Simulation summary

NiAs-type molybdenum mononitride in P6₃/mmc, #194, at 10 GPa by GGA-PBE -> lattice constant a 2.828 Å, lattice constant c 5.653 Å, density 9.324 g/cm³, mean distance to the nearest neighbour 2.160 Å, shortest distance from N to its first shell of neighbours 2.160 Å, longest distance from N to its first shell of neighbours 2.160 Å [experiment: MoN (phase not stated) at ambient pressure: density 9180 kg/m³]
HfCrN2 in P-6 by GGA-PBE -> density of states within about 0.4 eV of the Fermi level 0.460 states/eV per atom
HfVS₂Se₂, ultrathin sheet by GGA-PBEsol -> mean distance to the nearest neighbour 2.441 Å, height between the outermost atoms 3.091 Å, lattice constant a 3.452 Å, lattice constant b 5.990 Å, mean distance from the V site to its 6 nearest neighbours 2.450 Å
Mg₃SeTe₂ in P3m1, #156 by MS2 -> mean electron effective mass 0.23 electron masses